Computed values

PBEsol on r2SCAN+rVV10 geometries run on slab model of the orthorhombic Pca21 Hf₀.₅Zr₀.₅O₂ (111) surface (free-standing, 6 cation layers), polar axis c, Hf and Zr in alternate planes, with 1 × (OH⁻ added on the positive face and H⁺ added on the negative face), doped with 1 Si for Hf per 45 Å² cell, dopants in the outermost cation layer at the polarization's negative face (remark: not checked against measurements; includes a lasting rearrangement of the host) finished: E_sol (α-cristobalite in, m-HfO₂ out) = 0.558 eV per Si